{"formula": "AuCo2BiO4", "sg": "C2/m", "xc": "PET-OMat-S (machine-learned potential)", "G_Hill [GPa]": 58.73, "E_VRH [GPa]": 155.9}
{"formula": "Zr2NbHfSi4", "sg": "Pm", "xc": "SCAN", "average DOS within approximately ±0.2 eV of the Fermi level [states/eV per atom]": 0.379}
{"formula": "MnFeB8", "sg": "P2/m", "xc": "GGA-PBEsol", "maximum local spin moment [μB]": 0.528}
{"formula": "Zr2CN", "sg": "R-3m", "case": "(0001) in-plane biaxial strain of +1.5%", "xc": "r²SCAN", "average DOS within approximately ±0.2 eV of the Fermi level [states/eV per atom]": 0.244, "mean carrier speed at the Fermi energy [10⁵ m/s]": 8.398}
{"formula": "PbCdSSe", "sg": "P-6m2", "xc": "DFT-LDA", "atomic volume [A^3/atom]": 30.5}
{"formula": "YIn2N3", "sg": "Immm", "xc": "PET-OMAD-S (machine-learned potential)", "G_Hill [GPa]": 90.32, "E_VRH [GPa]": 228.5, "isotropic Poisson ratio (VRH)": 0.265, "longitudinal sound velocity v_l (polycrystalline) [km s⁻¹]": 6.106, "aggregate shear-wave velocity V_S [km s⁻¹]": 3.452, "Debye temperature Θ_D from the average sound velocity [K]": 484.1}
{"formula": "NiFe", "sg": "P4mm", "case": "(001) in-plane biaxial strain of -1.5%", "xc": "GGA-PBE", "cell length a [Å]": 2.467, "lattice parameter c [Å]": 14.63, "ρ [g/cm3]": 8.540, "average distance from each atom to its closest neighbor [Å]": 2.467, "shortest Fe–neighbor distance in the first coordination shell [Å]": 2.467, "maximum distance from Fe to its first-shell neighbors [Å]": 2.607, "lab value": "unstrained NiFe (tetrataenite, P4/mmm): density 8.275 g/cm³ (calculated from cell)"}
{"formula": "MgBeS4", "sg": "P21/c", "xc": "PET-OMAD-S (machine-learned potential)", "G_Hill [GPa]": 49.55, "E_VRH [GPa]": 122.3, "isotropic Poisson ratio (VRH)": 0.234, "longitudinal sound velocity v_l (polycrystalline) [km s⁻¹]": 7.141, "aggregate shear-wave velocity V_S [km s⁻¹]": 4.208, "Debye temperature Θ_D from the average sound velocity [K]": 551.2}
{"formula": "Ni3Fe", "sg": "Pmmn", "xc": "DFT-LDA", "remark": "doubtful: it includes the strain energy of another functional's geometry", "E_form [eV/atom]": 0.00}
{"formula": "ordered PbS0.125Se0.5Te0.375", "sg": "P3m1", "xc": "PBE0@PBE", "calculated band gap [eV]": 2.02}
{"formula": "ordered Mg0.5Cd0.5S0.5Se0.5", "sg": "P3m1", "case": "(10-10) in-plane biaxial strain of -0.8%", "xc": "HSE06@PBE", "calculated band gap [eV]": 2.21}
{"formula": "Cd2Zn5S6Se", "sg": "R3m", "xc": "GGA-PBE", "calculated minimum vertical band gap [eV]": 0.676}
{"formula": "Pt3Cd3SnSb", "sg": "Pm", "case": "(100) in-plane biaxial strain of -1%", "xc": "GGA-PBE", "strain energy per atom [meV/atom]": 1.330, "mean in-plane stress σ_∥ (positive = tensile) [GPa]": -0.929}
{"formula": "CuF2", "case": "isolated sheet, isotropic in-plane strain of +1.2%", "xc": "PET-OMat-S (machine-learned potential)", "strain energy per atom [meV/atom]": 1.049, "mean normal membrane stress (tension positive) [N/m]": 0.436}
{"formula": "monoclinic GaInO3", "sg": "C2/m", "xc": "GGA-PBEsol", "m_e* [m₀]": 0.19}
{"formula": "Mn2TeO6", "sg": "P42/mnm", "xc": "PBE+U", "E_form [eV/atom]": -1.78}
{"formula": "GeTiSe4", "sg": "Cmmm", "xc": "BLYP", "average DOS within approximately ±0.2 eV of the Fermi level [states/eV per atom]": 0.626}
{"formula": "Gd3Co2Ni7", "sg": "R-3m", "xc": "PBE+U", "cell length a [Å]": 4.988, "lattice parameter c [Å]": 24.55}
{"formula": "CuGaBr4", "sg": "C2/m", "xc": "DFT-LDA", "atomic volume [A^3/atom]": 22.6}
{"formula": "ordered Mg0.25Cd0.25Zn0.5S", "sg": "P3m1", "case": "uniaxial strain ε = -1.5% along [0001]", "xc": "PBE0@PBE", "calculated band gap [eV]": 3.53}
{"formula": "InAl2AsSb2", "sg": "Cm", "xc": "HSE06@PBE", "calculated minimum vertical band gap [eV]": 1.179}
{"formula": "Fe5PO8", "sg": "C2", "xc": "PBE+U", "magnetic moment [μ_B/atom]": 0.00}
{"formula": "W3GeSi5", "sg": "Imm2", "xc": "GGA-PBE", "maximum distance from Ge to its first-shell neighbors [Å]": 2.689}
{"formula": "NdAuPb", "sg": "P-3m1", "xc": "SevenNet-0 (machine-learned potential)", "remark": "without LO-TO splitting", "top zone-centre optical mode [1/cm]": 122}